surface reaction SiH2I2* → SiHI2* + H* over CoSi(100) (Co/Si termination) at a Me-amd coverage of 3.2 per nm², 1.56 nm² cell, Me-amd: N,N'-dimethylacetamidinate | RPBE//rev-vdW-DF2 (remark: the layer has a lower arrangement that the search missed; the barrier may be too low, as DFT didn't follow the whole path; any barrier to entering the layer is left out) | E_TS relative to the gas-phase reactant: 2.45 eV